Simulation summary

ScTeI in Pmmn by r2SCAN+D4 -> formation energy from the elements -1.44 eV per atom
AgAuHgP2 in Cmcm by r2SCAN+rVV10 -> formation energy from the elements -0.09 eV per atom
SrGeRuO5 in C2/c by r2SCAN meta-GGA -> formation energy from the elements -2.00 eV per atom
Ca2NiSn2 in Pmmn by r2SCAN meta-GGA -> formation energy from the elements -0.60 eV per atom
Li5SiN3 in Imm2 by r2SCAN meta-GGA -> formation energy from the elements -0.86 eV per atom
BaReO3 in C2/m, spin polarization neglected by r2SCAN meta-GGA -> formation energy from the elements -2.36 eV per atom
ScBeC2 in P4/nmm by r2SCAN meta-GGA -> formation energy from the elements -0.30 eV per atom
Nd2GeS in P4/mmm by r2SCAN+rVV10 -> formation energy from the elements -1.73 eV per atom
KRhSnBr6 in P1 by vdW-DF-cx -> formation energy from the elements -0.85 eV per atom
CeRhSi2 in Cmcm by r2SCAN meta-GGA -> formation energy from the elements -0.97 eV per atom
Hg2RhTaO6 in C2 by r2SCAN meta-GGA -> formation energy from the elements -1.35 eV per atom
Ni3Be in P4/mmm by r2SCAN meta-GGA -> formation energy from the elements -0.21 eV per atom
Li7Rh5Ir2B4 in Amm2 by r2SCAN meta-GGA -> formation energy from the elements -0.43 eV per atom
VMo2N3 in P63/mcm by r2SCAN meta-GGA -> formation energy from the elements -0.73 eV per atom
LiSrP in P63/mmc by r2SCANh -> formation energy from the elements -1.17 eV per atom
silver bromide in P-3m1 by HSE06 hybrid DFT -> formation energy from the elements -0.43 eV per atom; vs experimental value: AgBr (Fm-3m): formation enthalpy -101 kJ/mol, or -0.523 eV/atom (298 K)
LiLuOF2 in P21/m by r2SCAN meta-GGA -> formation energy from the elements -3.70 eV per atom
cesium chloride in F-43m by DFT (PBE) -> formation energy from the elements -1.93 eV per atom; vs experimental value: CsCl (Pm-3m): formation enthalpy -106.6 kcal/mol (298 K)
B2 thorium monotelluride by DFT (PBE) -> formation energy from the elements -1.09 eV per atom
LaFe4As2 in P42/mnm by r2SCAN meta-GGA -> formation energy from the elements -0.42 eV per atom
zirconium diiodide in C2/m by r2SCAN+D3 -> formation energy from the elements -0.99 eV per atom; vs experimental value: ZrI2 (phase not stated): formation enthalpy -62 kcal/mol (298 K)
CdMnWI7 in C2 by r2SCAN+U+rVV10 -> formation energy from the elements -0.52 eV per atom
FeZrI3Cl3 in R3 by r2SCAN+rVV10 -> formation energy from the elements -1.25 eV per atom
Sr4Au7Sn9 in P-4m2 by r2SCAN meta-GGA -> formation energy from the elements -0.54 eV per atom